Calculated properties

According to DFT-r2SCAN, Sr3YFeN4 (P-1) has a maximum atomic magnetic moment μ_max of 3.33 Bohr magnetons, a saturation magnetization of 0.00 T and a lowest energy among non-FM spin configurations, referenced to FM of -46 meV per magnetic atom.

According to DFT-r2SCAN, Au2ScRuO6 (Amm2) has a mass density of 7.85 g/cm^3, a cohesive energy of the solid of 4.76 eV per atom and a DOS at the Fermi level of 0.166 per eV per atom.